DFT results

| Compound | Space group | Functional | Remark | Magnetic moment [Bohr magnetons per atom] |
|---|---|---|---|---|
| tetragonal ZnMn2O4 | I4_1/amd | rev-vdW-DF2 | in its own antiferromagnetic order | 0.00 |